When As$_2$CsF$_{12}$Tl in P$\bar{1}$, #2 (-3.6% (001) biaxial strain, out-of-plane dimension fixed) is calculated with DFT (PBEsol), the effective mass of electrons is 1.11 m0.
When ordered Cs$_{0.5}$K$_{0.5}$PbI$_3$ in P4/mmm, #123 is calculated with DFT (PBEsol), the effective mass of electrons is 0.15 m0.